| Crystal | Space group | Functional | Result |
|---|---|---|---|
| Hf1 Ru4 Zr5 | P4/mmm | r2SCAN meta-GGA | bulk resistivity times mean free path along the axis where the product is largest 30.5 ×10⁻¹⁶ Ω m² |
| Ba2 C2 Ni1 | P-3m1 | r2SCAN meta-GGA | V$_{zz}$(Ba) 9.05 ×10²¹ V/m²; η of the EFG at Ba 0.00; magnitude of the Ba quadrupole coupling constant 51.6 MHz; maximum barium nuclear quadrupole resonance (NQR) frequency 25.8 MHz; V$_{zz}$(Ni) -7.56 ×10²¹ V/m²; η of the EFG at Ni 0.00 |
| AgBi2O4 | P4/ncc | r2SCAN meta-GGA | Ag 4d orbital occupancy per atom 9.4; occupied Ag 4d band center relative to the valence band maximum -4.04 eV; Bi 6s orbital occupancy per atom 1.7; occupied Bi 6s band center relative to the valence band maximum -9.15 eV; Bi 6p orbital occupancy per atom 1.4; occupied Bi 6p band center relative to the valence band maximum -3.99 eV |
| Cu1 Pd4 Ti1 | C2/m | r2SCAN meta-GGA | C$_{44}$ 97.4 GPa; C$_{55}$ 58.4 GPa; C$_{66}$ 88.0 GPa; C$_{15}$ -6.3 GPa; C$_{25}$ 14.4 GPa; C$_{35}$ -16.6 GPa |
| C$_{10}$H$_{16}$N$_4$O$_5$ | C2/c | HSE06 hybrid DFT | calculated smallest valence-to-conduction band separation at the same k-point 4.96 eV; calculated band gap including spin-orbit coupling 4.92 eV |
| Mg5Au4Al4 | I4/m | r2SCAN meta-GGA | minimum Au–Al interatomic distance 2.61 angstrom; minimum Mg–Au interatomic distance 2.73 angstrom |
| Au1 Cs1 I4 O12 | C2 | r2SCAN meta-GGA | average Bader volume per Cs atom 33.0 Å³; average Bader volume per Au atom 19.6 Å³; average Bader volume per I atom 17.5 Å³; average Bader volume per O atom 16.0 Å³ |
| Cu1 Ga3 La2 Ni4 | P-4m2 | r2SCAN meta-GGA | interband imaginary permittivity ε″ at 3 eV 10; interband imaginary permittivity ε″ at 5 eV 5.7 |
| Co1 Pt6 Rh1 | P4/mmm | r2SCAN meta-GGA | Drude plasma energy ħΩ_p 6.04 eV; rms band velocity at the Fermi level 4.46 ×10⁵ m/s; figure of merit ρ$_{0λ}$ 6.87 ×10⁻¹⁶ Ω m²; smallest intraband plasma frequency 5.62 eV; largest principal value of ω$_p$ 6.24 eV; best-axis ρλ 6.57 ×10⁻¹⁶ Ω m² |
| Cr1 Mn1 Ta1 W1 | F-43m | r2SCAN meta-GGA | interband imaginary permittivity ε″ at 3 eV 25; interband imaginary permittivity ε″ at 5 eV 17 |
| tin niobate (SnNb$_2$O$_6$) | R3m | r2SCAN meta-GGA | electron effective mass 6.90 mₑ |
| Al1 Cu2 Hf2 In1 Pt2 | P-4m2 | r2SCAN meta-GGA | ε′(633 nm) -2.9; imaginary relative permittivity (2nk) at 633 nm 16 |
| Mn3 Rh12 Ru1 | P4/mmm | r2SCAN meta-GGA | net spin moment 0.00 μB per atom |
| La2Zn5Sn | Cmcm | r2SCAN meta-GGA | density of electronic states at ε$_F$ 0.47 per eV per atom |
| YZrO3 | C2 | r2SCAN meta-GGA | C$_{44}$ 72.9 GPa; C$_{55}$ 85.3 GPa; C$_{66}$ 83.2 GPa; C$_{15}$ 1.9 GPa; C$_{25}$ 1.9 GPa; C$_{35}$ 0.4 GPa |
| CsNa2YCl6 | R3 | r2SCAN meta-GGA | r2SCAN band gap without spin-orbit coupling 5.70 eV |